Compound; Symmetry; Case; Functional; Result
Y3BO3N2; P-6m2; (11-20) surface; r2SCAN meta-GGA; surface formation energy 1.12 J/m^2
CaVHSiO4; No. 15; -; r²SCAN+U; "shear modulus 66 GPa; Young's modulus 167 GPa"
BaCo2SnN2; No. 14; -; r2SCAN meta-GGA; average volume per atom 18.1 Å^3/atom
tetragonal Na3SbS4; No. 114; (1 0 1) facet; r2SCAN meta-GGA; surface formation energy 0.25 J/m^2
Cs3PdO2; P42/mnm; gap: HSE06, wavelength: 589, thickness: 500; an independent-particle absorption spectrum (r²SCAN, shifted to HSE06's gap); "calculated energy of the absorption threshold above the fundamental gap 1.78 eV; optical constant n at 589 nm 2.06; optical birefringence at 589 nm 0.152"
Bi2IrO6; R-3; -; r2SCAN meta-GGA; E_f -0.94 eV atom⁻¹
Bi2Zn2Mn3In4Te8; No. 5; -; r²SCAN+rVV10; "highest magnetic moment on any atom 4.37 Bohr magnetons; magnetisation μ_0M 0.00 T; magnetic energy difference ΔE = E_other − E_FM (lowest-energy other order) -33 meV per magnetic atom"
GaTa3N6; No. 141; -; r2SCAN meta-GGA; magnetic moment 0.00 Bohr magnetons per atom